Simulation summary

| crystal | symmetry | theory | result |
|---|---|---|---|
| AuHf3Pt2Zn3 | P-62m | r2SCAN | magnitude of CQ(Zn) 9.08 MHz; highest nuclear quadrupole resonance frequency of zinc 2.43 MHz |
| MFM-300(In) (C16H8In2O10) | - | r²SCAN+rVV10 shifted to the HSE06 gap | long-wavelength refractive index 1.47; high-frequency dielectric constant ε∞ 2.15; index of refraction n for 589 nm light 1.50; long-wavelength birefringence 0.133; Δn at 589 nm 0.154; Abbe value 18 |
| Ba2CoB6O12 | R-3 | r²SCAN+U | mean atoms-in-molecules (AIM) basin volume for Ba 23.5 Å3; mean atoms-in-molecules (AIM) basin volume for Co 9.6 Å3; mean atoms-in-molecules (AIM) basin volume for B 1.5 Å3; mean atoms-in-molecules (AIM) basin volume for O 14.6 Å3 |
| Ge3NbPd2 | Pmc21 | r2SCAN | average Bader charge of Nb 1.04 e; average Bader charge of Pd -0.43 e; average Bader charge of Ge -0.06 e |
| Rb2LiSbCl6 | Fm-3m | r²SCAN+rVV10 | volume 27.2 Å3/atom |
| Co2Pd6Cu | Fmmm | r2SCAN | cobalt 3d occupation number per atom 7.5; mean energy of the filled cobalt 3d states measured from the Fermi level -2.68 eV; palladium 4d occupation number per atom 9.4; mean energy of the filled palladium 4d states measured from the Fermi level -2.75 eV; copper 3d occupation number per atom 9.7; mean energy of the filled copper 3d states measured from the Fermi level -2.43 eV |
| Cl5InTl4 | I4 | r²SCAN+rVV10 | in-plane (ab) electron effective mass 0.52 m_e; electron effective mass along c 0.41 m_e |
| La2Ir3InGa4 | P-4m2 | r2SCAN | minimum Ir–Ga interatomic distance 2.50 angstrom; minimum In–Ga interatomic distance 2.66 angstrom; minimum La–Ir interatomic distance 3.23 angstrom |